Rb4NaNp3O12 in Im-3m was studied in r2SCAN meta-GGA, where its nearest neighbours (Np–O) equals 1.87 Å, its nearest neighbours (Na–O) equals 2.46 Å and its nearest neighbours (Rb–O) equals 3.06 Å.
Within r2SCAN meta-GGA, Na2Pb3ZrS6 in C2/m is found to have a nearest neighbours (Zr–S) of 2.59 Å, a nearest neighbours (Pb–S) of 2.84 Å and a nearest neighbours (Na–S) of 2.87 Å.